r²SCAN predicts that DyFe2Si2 [I4/mmm] has a L* value of 73, a CIE 1976 a* coordinate of 0.00, a CIELAB b* (+ yellow, − blue) of 6 and a C* value in CIELAB color space of 6.

r²SCAN gives Ta3CoB7 [Cmcm] a per-atom electron population of the occupied Ta(5d) states of 3.9, a centroid of the occupied Ta 5d PDOS (EF = 0) of -4.75 eV, a per-atom electron population of the occupied Co(3d) states of 7.8, a centroid of the occupied Co 3d PDOS (EF = 0) of -3.01 eV, a per-atom electron population of the occupied B(2p) states of 2.6 and a centroid of the occupied B 2p PDOS (EF = 0) of -6.54 eV.